First-principles data

At the r2SCAN+rVV10 level, the band of the C-H stretch of CH bonded to C and Si (2 modes per cell) at the reacting site after the step C2H2(g) → C2H2* (at the two atoms of one dimer (bare Si and bare Si)) on otherwise H-covered Si(001)-2×1 (2.4 nm² cell) (remark: the product may have lower forms) shows an intensity-weighted band centre (harmonic) of 3108 cm-1, an anharmonic wavenumber estimated from a Morse potential of 2975 cm-1 and a ν̃_harm with H replaced by ²H of 2306 cm-1.